{"compound": "zero-bias junction of w-Al₀.₆₇Sc₀.₃₃N(0001) with Ti-terminated TiN(111) on both sides", "system": "8 cation planes thick, ordered alloy with zigzag chains of the rarer cation, rock-salt TiN strained to fit the film, single domain, with 1/3 O added for each outermost cation at its top interface, polarized toward the top interface, planes counted from the interface that the polarization points away from", "method": "r²SCAN+rVV10", "remark": "not checked against measurements; the electrode is strained by up to 5.6%", "out-of-plane polar cation–anion displacement δ_z in cation plane 1 [Å]": 0.63, "out-of-plane polar cation–anion displacement δ_z in cation plane 2 [Å]": 0.52, "out-of-plane polar cation–anion displacement δ_z in cation plane 3 [Å]": 0.53, "out-of-plane polar cation–anion displacement δ_z in cation plane 4 [Å]": 0.54, "out-of-plane polar cation–anion displacement δ_z in cation plane 5 [Å]": 0.53, "out-of-plane polar cation–anion displacement δ_z in cation plane 6 [Å]": 0.53}
{"compound": "Al(111)/wz-Al₀.₆₇Sc₀.₃₃N(0001)/Al(111) heterostructure under short-circuit conditions", "system": "8 cation planes thick, ordered alloy with zigzag chains of the rarer cation, fcc Al strained to fit the film, abrupt single-domain model, polarized from bottom to top, with one N vacancy in the layer of cation plane 6 from the bottom, one per 55 Å², neutral cell, planes counted from the interface that the polarization points away from", "method": "r²SCAN+rVV10", "remark": "not checked against measurements; an electrode reconstructed", "out-of-plane polar cation–anion displacement δ_z in cation plane 1 [Å]": 0.45, "out-of-plane polar cation–anion displacement δ_z in cation plane 2 [Å]": 0.47, "out-of-plane polar cation–anion displacement δ_z in cation plane 3 [Å]": 0.47, "out-of-plane polar cation–anion displacement δ_z in cation plane 4 [Å]": 0.47, "out-of-plane polar cation–anion displacement δ_z in cation plane 5 [Å]": 0.46, "out-of-plane polar cation–anion displacement δ_z in cation plane 6 [Å]": 0.52}